Calculations on C₁₀H₉Mo₂N₃O₈ (space group No. 2) with r2SCAN+rVV10 shifted to the HSE06 gap yield an onset of direct absorption at 1 per μm of 3.66 eV, a calculated onset above band gap of 0.15 eV, an onset of direct absorption at 10 per μm of 3.92 eV, a direct absorption at 589 nm of 0.00 per μm and an efficiency of an ideal solar cell 0.5 μm thick by direct absorption of 0.6 %.
With r2SCAN+rVV10 shifted to the HSE06 gap, we obtain for ordered CdBr₁.₅Cl₀.₅ (space group No. 6) an onset of direct absorption at 1 per μm of 4.31 eV, a calculated onset above band gap of 0.23 eV, an onset of direct absorption at 10 per μm of 5.11 eV, a direct absorption at 589 nm of 0.00 per μm and an efficiency of an ideal solar cell 0.5 μm thick by direct absorption of 0.0 %.
Calculations on KNa2PrCl6 (space group R3) with r2SCAN+rVV10 shifted to the HSE06 gap (remark: 4f levels left out) yield an onset of direct absorption at 1 per μm of 6.51 eV, a calculated onset above band gap of 0.01 eV, an onset of direct absorption at 10 per μm of 6.56 eV, a direct absorption at 589 nm of 0.00 per μm and an efficiency of an ideal solar cell 0.5 μm thick by direct absorption of 0.0 %.
Calculations on Cs₃Pr₂PmSe₆ (space group No. 12) with r2SCAN+rVV10 shifted to the HSE06 gap (remark: 4f levels left out) yield an onset of direct absorption at 1 per μm of 3.08 eV, a calculated onset above band gap of 0.51 eV, an onset of direct absorption at 10 per μm of 3.21 eV, a direct absorption at 589 nm of 0.00 per μm and an efficiency of an ideal solar cell 0.5 μm thick by direct absorption of 3.0 %.
Calculations on KSbB₂O₆ (space group No. 9) with r2SCAN shifted to the HSE06 gap yield an onset of direct absorption at 1 per μm of 5.59 eV, a calculated onset above band gap of 0.57 eV, an onset of direct absorption at 10 per μm of 6.18 eV, a direct absorption at 589 nm of 0.00 per μm and an efficiency of an ideal solar cell 0.5 μm thick by direct absorption of 0.0 %.
With r2SCAN shifted to the HSE06 gap, we obtain for Mg₂NH (space group No. 141) an onset of direct absorption at 1 per μm of 3.73 eV, a calculated onset above band gap of 0.01 eV, an onset of direct absorption at 10 per μm of 4.15 eV, a direct absorption at 589 nm of 0.00 per μm and an efficiency of an ideal solar cell 0.5 μm thick by direct absorption of 0.4 %.
With r2SCAN+U shifted to the HSE06 gap, we obtain for Ba2CuZnCr2F14 (space group C2/c) an onset of direct absorption at 1 per μm of 4.77 eV, a calculated onset above band gap of 0.40 eV, an onset of direct absorption at 10 per μm of 4.98 eV, a direct absorption at 589 nm of 0.00 per μm and an efficiency of an ideal solar cell 0.5 μm thick by direct absorption of 0.0 %.
Calculations on CaV2O4 (space group C2221) with r2SCAN+U shifted to the HSE06 gap yield an onset of direct absorption at 1 per μm of 2.92 eV, a calculated onset above band gap of 0.02 eV, an onset of direct absorption at 10 per μm of 2.93 eV, a direct absorption at 589 nm of 0.00 per μm and an efficiency of an ideal solar cell 0.5 μm thick by direct absorption of 5.5 %.